Formula	Space group	Theory	Modulus of the Os atomic spin moment with SO coupling [Bohr magnetons]
CsLi2OsBr8	P-1	r²SCAN+rVV10	1.53